Computed values

formula; case; theory; remark; result
interstitial H in non-crystalline In-Hf oxide of metal ratio In:Hf = 5:1; mean value over the sites; HSE; "a learned potential made the glass; not checked against measurements"; lowest single-hop barrier, charge +1, proton hopping to another O 0.68 eV
O-site F dopant in amorphous InGaZnO (In/Ga/Zn = 2/1/3); mean value over the sites; HSE06 (relaxed in HSE06); "a learned potential made the glass; not checked against measurements; a lower hop is often missed; one hop doesn't show how mobile it is"; smallest single-hop migration energy barrier for F at charge +1 1.75 eV
O-site Cl dopant in amorphous InGaZnO (In/Ga/Zn = 2/1/2); mean value over the sites; HISS; "a learned potential made the glass; not checked against measurements; a lower hop is often missed; one hop doesn't show how mobile it is; the sites that gave a value needn't be typical"; smallest single-hop migration energy barrier for Cl at charge +1 1.35 eV
interstitial Cl in non-crystalline In-Ga oxide of metal ratio In:Ga = 1:5; mean value over the sites; HSE06 (relaxed in HSE06); "a learned potential made the glass; not checked against measurements; a lower hop is often missed; one hop doesn't show how mobile it is"; smallest single-hop migration energy barrier for Cl at charge -1 1.28 eV
an interstitial N2 molecule in amorphous Ga2O3; mean over sites beside voids; DD-PBE0; "a learned potential made the glass; not checked against measurements; a lower hop is often missed; one hop doesn't show how mobile it is"; lowest single-hop diffusion barrier for N2 (q = 0) 2.91 eV
interstitial H in amorphous In-Si-Zn oxide (In:Si:Zn = 3:1:2); mean over sites; HSE; "a learned potential made the glass; not checked against measurements; in r2SCAN it would probably ionise first at some sites"; minimum single-hop migration barrier of H among metal sites, q = -1 0.85 eV
O_i in a-In-Ga-Zn-O (In:Ga:Zn = 1:4:1); mean value over the sites; DD-PBE0; "a learned potential made the glass; not checked against measurements; it may sooner change its charge at most sites; a lower hop is often missed"; lowest single-hop barrier (charge 0, the O-O bond passes to another pair of O) 1.51 eV
amorphous gallium zinc oxide (1:5 Ga:Zn) with one O replaced by F; mean value over the sites; r²SCAN; "a learned potential made the glass; not checked against measurements; a lower hop is often missed; one hop doesn't show how mobile it is"; smallest single-hop migration energy barrier for F at charge +1 1.30 eV
chlorine interstitial in a-InGaZnO4; mean value over the sites; HSE06 (relaxed in HSE06); "a learned potential made the glass; not checked against measurements; a lower hop is often missed; one hop doesn't show how mobile it is"; smallest single-hop migration energy barrier for Cl at charge -1 1.21 eV
H_i in a-In-Sn-Zn-O (In:Sn:Zn = 4:1:1); mean value over the sites; DD-PBE0; "a learned potential made the glass; not checked against measurements; in r2SCAN it would probably ionise first at some sites; a larger cell would probably lower r2SCAN's barrier at some sites"; minimum single-hop migration barrier of H among metal sites, q = -1 0.76 eV
interstitial O in non-crystalline Ga-Zn oxide of metal ratio Ga:Zn = 1:1; mean value over the sites; HSE06 (relaxed in HSE06); "a learned potential made the glass; not checked against measurements; it may sooner change its charge at most sites; a lower hop is often missed"; lowest single-hop barrier (charge 0, the O-O bond passes to another pair of O) 1.40 eV
O vacancy holding one H in amorphous In-Nb oxide (In:Nb = 5:1); mean value over the sites; HSE; "a learned potential made the glass; not checked against measurements"; "lowest saddle-point energy relative to the metal-bound H state for a single hop to a hydroxyl, q = +1 1.30 eV; minimum single-hop migration barrier of H among metal sites, q = +1 1.48 eV"
missing oxygen atom in amorphous In-Mg-Zn oxide with In, Mg and Zn in the atomic ratio 3:1:2; mean value over the sites; HSE06 (relaxed in HSE06); "a learned potential made the glass; not checked against measurements"; lowest single-hop migration barrier of the vacancy in charge state +2 0.76 eV
an O vacancy in amorphous In-Ga-Sn oxide (In:Ga:Sn = 1:1:1); mean over sites; HSE06 (relaxed in HSE06); "a learned potential made the glass; not checked against measurements"; lowest single-hop migration barrier of the vacancy in charge state +2 0.79 eV
O-site F dopant in amorphous InGaZnO (In/Ga/Zn = 1/2/1); mean value over the sites; HISS; "a learned potential made the glass; not checked against measurements; a lower hop is often missed; one hop doesn't show how mobile it is"; smallest single-hop migration energy barrier for F at charge +1 1.94 eV
O-site Cl dopant in amorphous InGaZnO (In/Ga/Zn = 4/1/1); mean value over the sites; HISS; "a learned potential made the glass; not checked against measurements; a lower hop is often missed; one hop doesn't show how mobile it is; the sites that gave a value needn't be typical"; smallest single-hop migration energy barrier for Cl at charge +1 1.02 eV
interstitial O in non-crystalline In-Ga oxide of metal ratio In:Ga = 2:1; mean value over the sites; DD-PBE0; "a learned potential made the glass; not checked against measurements; it may sooner change its charge at some sites; a lower hop is often missed"; lowest single-hop barrier (charge -2, the spare oxide ion moves on) 0.82 eV
O_i in a-In-Ga-Zn-O (In:Ga:Zn = 1:1:2); mean value over the sites; HISS; "a learned potential made the glass; not checked against measurements; it may sooner change its charge at most sites; a lower hop is often missed"; lowest single-hop barrier (charge 0, the O-O bond passes to another pair of O) 1.80 eV